DFT-LDA run on lautite (CuAsS), (010) surface plane, 5.6 Å film finished: ionization energy = 5.14 eV
HSE06@PBE run on Na₂HCl in C2/m, #12, S_{Cl}, under +0.5% of biaxial strain in the (10-10) plane ({211} on the underlying cubic axes), 1 in 9 finished: computed widest gap near the Fermi level = 3.345 eV, computed gap between filled and empty levels = 1.403 eV, net spin moment of the cell = 1 μB, largest spin moment on one atom = 0.401 μB